Calculated properties

| crystal | space group | functional | remark | CBM effective mass [m₀] |
|---|---|---|---|---|
| FrI4Rb3 | Cmmm, no. 65 | r²SCAN | - | 0.34 |
| ordered In0.6Ga0.4As0.2P0.8 | Imm2, no. 44 | HSE | - | 0.09 |
| SrSnSe2 | R-3m | HSE | - | 0.23 |
| ordered Y2Se0.5S2.5 | P-1, no. 2 | GGA-PBEsol | doubtful | 0.42 |
| InAl4P5 | R3m | GGA-PBEsol | - | 0.33 |
| NaIrTe2 | P-3m1 | PBEsol+SOC | - | 0.22 |
| Br2Ca4NP | P2/m, no. 10 | r²SCAN | - | 0.51 |
| MgN6Sr2Zr3 | C2/m, no. 12 | GGA-PBEsol | doubtful | 0.28 |
| ordered Mg0.5Cd0.5SiP2 | I-4, no. 82 | LDA | - | 0.39 |
| Sc2O2Se | P-3m1 | GGA-PBEsol | - | 0.74 |
| CsLaO2 | R-3m, no. 166 | SG4 | - | 0.52 |
| Bi2O6PdSr | R3, no. 146 | BEEF-vdW | - | 1.40 |
| BaBr2HgO2Pb | Cm, no. 8 | r²SCAN+rVV10 | - | 0.77 |
| Pb3S2Se3Zn2 | R3m, no. 160 | r²SCAN | doubtful | 0.26 |
| AgAlSe4Zn2 | I-42m, no. 121 | r²SCAN | - | 0.14 |
| ordered CdS0.6Te0.4 | I-4m2, no. 119 | GGA-PBEsol | - | 0.07 |
| ordered Sc0.6In0.2Ga0.2N | Imm2, no. 44 | r²SCAN | doubtful | 0.84 |
| Bi2CaS4 | C2/m, no. 12 | LDA | - | 0.26 |
| MgCdZnSe2S | C2 | r²SCAN+D4 | - | 0.17 |
| RbRhTe2 | P-3m1 | r²SCAN | - | 0.28 |
| CaO3 | Aea2, no. 41 | optB88-vdW | - | 1.65 |
| AlBGa3P5 | R3m, no. 160 | GGA-PBEsol | - | 0.23 |
| BiCa2O6Sc | R-3, no. 148 | GGA-PBEsol | doubtful | 0.82 |
| GaLiMg2S4 | I-42m, no. 121 | GGA-PBEsol | - | 0.29 |
| ordered Ga0.2Al0.8N | Imm2, no. 44 | mBEEF | doubtful | 0.38 |
| ordered HfSn0.5Si0.5O4 | Cmm2, no. 35 | r²SCAN | - | 0.61 |
| NbO4Y | P2_1/c, no. 14 | r²SCAN | doubtful | 0.71 |
| K2PdS2 | Cmc2_1, no. 36 | GGA-PBEsol | - | 0.74 |
| MgO4PtZn | Imma, no. 74 | r²SCAN | - | 0.47 |
| ordered In0.5Al0.25Ga0.25S | Cm, no. 8 | r²SCAN | - | 0.30 |
| AlCa2NbO6 | Fm-3m, no. 225 | r²SCAN | - | 0.87 |
| ZrSn2S3Se3 | P3m1 | r²SCAN+D3(BJ) | - | 0.51 |